{"compound": "tetragonal Au2CuPbTe4", "space_group": "I-42m, #121", "method": "DFT (r2SCAN)", "heat of formation [eV/atom]": -0.1}
{"compound": "monoclinic Bi2InS4I", "space_group": "C2/m, #12", "method": "BLYP", "remark": "doubtful: it includes the strain energy of another functional's geometry", "heat of formation [eV/atom]": -0.4}
{"compound": "monoclinic Cd3Be3SSe5", "space_group": "Cm, #8", "method": "TM", "remark": "doubtful: it includes the strain energy of another functional's geometry", "heat of formation [eV/atom]": -0.6}
{"compound": "tetragonal Cr3NiAl4", "space_group": "P4/mmm, #123", "method": "DFT (PBEsol)", "heat of formation [eV/atom]": -0.1}
{"compound": "orthorhombic Hf3Ta5N8", "space_group": "Amm2, #38", "method": "r²SCAN+SOC", "heat of formation [eV/atom]": -1.4}
{"compound": "rhombohedral Zr4Cr3C2N5", "space_group": "R3m, #160", "method": "DFT (PBEsol)", "heat of formation [eV/atom]": -1.1}
{"compound": "orthorhombic Ti3Pt3GeSi2", "space_group": "Imm2, #44", "method": "DFT (PBEsol)", "heat of formation [eV/atom]": -1.0}
{"compound": "rhombohedral TiSi4C5", "space_group": "R3m, #160", "method": "LAK", "remark": "doubtful: it includes the strain energy of another functional's geometry", "heat of formation [eV/atom]": -0.2}
{"compound": "monoclinic CdSnZn2O4", "space_group": "P2/m, #10", "method": "hybrid DFT (HSE06)", "remark": "doubtful: it includes the strain energy of another functional's geometry", "heat of formation [eV/atom]": -1.0}
{"compound": "tetragonal HfNiGe", "space_group": "P4/nmm, #129", "method": "DFT (PBEsol)", "heat of formation [eV/atom]": -0.8}
{"compound": "trigonal V6PdSn", "space_group": "P3, #143", "method": "DFT (PBEsol)", "heat of formation [eV/atom]": -0.1}
{"compound": "orthorhombic NaInTe", "space_group": "Cmcm, #63", "method": "DFT (r2SCAN)", "heat of formation [eV/atom]": -0.7}
{"compound": "orthorhombic Sn2Te", "space_group": "Cmcm, #63", "method": "PET-OMAD-S (machine-learned potential)", "remark": "doubtful: it includes the strain energy of another functional's geometry", "heat of formation [eV/atom]": 0.0}
{"compound": "Ti2ScN", "space_group": "P63/mmc", "method": "rMS-RPBEl", "remark": "doubtful: it includes the strain energy of another functional's geometry", "heat of formation [eV/atom]": -0.8}
{"compound": "tetragonal YLa2O4Cl", "space_group": "P4/mmm, #123", "method": "hybrid DFT (HSE06)", "heat of formation [eV/atom]": -3.4}
{"compound": "monoclinic SnMoSe4", "space_group": "Cm, #8", "method": "r²SCAN+rVV10", "heat of formation [eV/atom]": -0.3}
{"compound": "monoclinic Ba3TaO6", "space_group": "C2/m, #12", "method": "MACE-MPA-0 (machine-learned potential)", "heat of formation [eV/atom]": -2.8}
{"compound": "hexagonal V2MoTe6", "space_group": "P-6m2, #187", "method": "PET-OMat-S (machine-learned potential)", "remark": "doubtful: it includes the strain energy of another functional's geometry", "heat of formation [eV/atom]": -0.3}
{"compound": "Ni5Al", "space_group": "P4/mmm", "method": "DFT-LDA", "heat of formation [eV/atom]": -0.2}
{"compound": "tetragonal CsAgCdSe2", "space_group": "I-4m2, #119", "method": "hybrid DFT (HSE06)", "heat of formation [eV/atom]": -0.8}
{"compound": "tetragonal LiZn2GaS4", "space_group": "I-42m, #121", "method": "PBEsol+D3", "remark": "doubtful: it includes the strain energy of another functional's geometry", "heat of formation [eV/atom]": -1.0}
{"compound": "CaTiPb2O6", "space_group": "P4mm", "method": "WC", "remark": "doubtful: it includes the strain energy of another functional's geometry", "heat of formation [eV/atom]": -2.0}
{"compound": "monoclinic RhSb3Se3S5", "space_group": "Cm, #8", "method": "rev-vdW-DF2", "heat of formation [eV/atom]": -0.3}
{"compound": "cubic Sc6In2N", "space_group": "Fm-3m, #225", "method": "vdW-DF-cx", "heat of formation [eV/atom]": -0.9}
{"compound": "KZn2I5", "space_group": "C2", "method": "DFT-LDA", "remark": "doubtful: it includes the strain energy of another functional's geometry", "heat of formation [eV/atom]": -1.0}
{"compound": "monoclinic HfZrTaTe6", "space_group": "Cm, #8", "method": "rVV10", "heat of formation [eV/atom]": -0.6}
{"compound": "trigonal W2Ti2STe7", "space_group": "P3m1, #156", "method": "MACE-MPA-0 (machine-learned potential)", "remark": "doubtful: it includes the strain energy of another functional's geometry", "heat of formation [eV/atom]": -0.4}
{"compound": "Hf4IrNi3", "space_group": "R-3m", "method": "MACE-MPA-0 (machine-learned potential)", "heat of formation [eV/atom]": -0.6}
{"compound": "monoclinic Sn5Se6", "space_group": "C2/m, #12", "method": "DFT (r2SCAN)", "heat of formation [eV/atom]": -0.4}
{"compound": "trigonal WMo3SSe7", "space_group": "P3m1, #156", "method": "SG4", "remark": "doubtful: it includes the strain energy of another functional's geometry", "heat of formation [eV/atom]": -0.7}
{"compound": "tetragonal FeGe2", "space_group": "P4/mmm, #123", "system": "spins ferromagnetic", "method": "MS0", "remark": "doubtful", "heat of formation [eV/atom]": -0.1}
{"compound": "C3H5NO2", "space_group": "P-1", "method": "rVV10", "heat of formation [eV/atom]": -0.5}